Calculated properties

compound & space group & method & remark & result \\
\hline
AlInCu2Se2S2 & #1 & r2SCAN & signs depend on the cell's orientation & SHG coefficient d14 -6.02 pm/V; SHG coefficient d16 -5.82 pm/V; SHG coefficient d12 5.08 pm/V; SHG coefficient d33 3.32 pm/V \\
BeHg3S4 & #121 & r2SCAN & signs depend on the cell's orientation & SHG coefficient d14 -53.4 pm/V \\
WCaO4 & #36 & r2SCAN & signs depend on the cell's orientation & SHG coefficient d33 12.6 pm/V; SHG coefficient d32 6.45 pm/V; SHG coefficient d31 6.12 pm/V \\
La5SrF17 & #1 & r2SCAN & signs depend on the cell's orientation & SHG coefficient d32 0.19 pm/V; SHG coefficient d31 -0.15 pm/V; SHG coefficient d33 -0.14 pm/V; SHG coefficient d12 0.05 pm/V; SHG coefficient d13 0.04 pm/V; SHG coefficient d23 -0.02 pm/V \\
SrS3 & #41 & r2SCAN & signs depend on the cell's orientation & SHG coefficient d31 -25.5 pm/V; SHG coefficient d33 -13.3 pm/V; SHG coefficient d32 11.6 pm/V \\
AlBiTeCl4 & #82 & r2SCAN & signs depend on the cell's orientation & SHG coefficient d31 -1.90 pm/V; SHG coefficient d14 -0.48 pm/V \\
Al2Sr2O5 & #46 & r2SCAN & signs depend on the cell's orientation & SHG coefficient d33 0.55 pm/V; SHG coefficient d32 -0.31 pm/V; SHG coefficient d31 -0.14 pm/V \\
La3AuGeS7 & P63 & r2SCAN & signs depend on the cell's orientation & SHG coefficient d31 6.88 pm/V; SHG coefficient d33 -0.20 pm/V \\
Ta2Sr6O11 & #1 & r2SCAN & signs depend on the cell's orientation & SHG coefficient d22 0.60 pm/V; SHG coefficient d23 -0.54 pm/V; SHG coefficient d12 0.23 pm/V; SHG coefficient d11 0.20 pm/V; SHG coefficient d16 0.19 pm/V; SHG coefficient d32 -0.13 pm/V \\
LiK3P2O7 & #20 & r2SCAN & signs depend on the cell's orientation & SHG coefficient d14 0.04 pm/V \\
Mg2SrBaF8 & #82 & r2SCAN & signs depend on the cell's orientation & SHG coefficient d31 -0.02 pm/V; SHG coefficient d14 -0.01 pm/V \\
HfAg3F7 & #8 & r2SCAN & signs depend on the cell's orientation & SHG coefficient d33 -2.52 pm/V; SHG coefficient d13 0.92 pm/V; SHG coefficient d11 0.59 pm/V; SHG coefficient d32 -0.55 pm/V; SHG coefficient d12 0.17 pm/V; SHG coefficient d31 0.06 pm/V \\
NbTiLaO6 & #5 & r2SCAN & signs depend on the cell's orientation & SHG coefficient d23 1.09 pm/V; SHG coefficient d14 -0.54 pm/V; SHG coefficient d16 0.52 pm/V; SHG coefficient d22 0.21 pm/V \\
Mo2Se3S & #156 & r2SCAN & signs depend on the cell's orientation & SHG coefficient d33 -24.7 pm/V; SHG coefficient d22 -5.17 pm/V; SHG coefficient d31 -1.34 pm/V \\
K2Se2 & #189 & r2SCAN & signs depend on the cell's orientation & SHG coefficient d11 -0.09 pm/V \\
IrPS & #198 & r2SCAN & signs depend on the cell's orientation & SHG coefficient d14 -1.81 pm/V \\